Computed values

formula; system; functional; remark; result
gas-phase dissociative ionization e⁻ + ZnMe(NEt2) → Zn(NEt2) + CH3⁺ + 2 e⁻; -; B2GP-PLYP-D3(BJ)//ωB97X-D3(BJ); not checked against measurements; thermochemical threshold at 0 K 12.98 eV
Ge on In's site near the interface of amorphous HfO2 on amorphous In2O3; 3.1 Å into the amorphous In2O3 from interface 1; r2SCAN meta-GGA; "one site in one model; a metastable level in HSE06; the glass itself may hold the carrier; includes a wider rearrangement of the stack; the same calculation in HSE06 missed its lab check"; "(+3/+2) charge transition level above the VBM of amorphous In2O3 1.03 eV; (+2/+1) charge transition level above the VBM of amorphous In2O3 0.20 eV"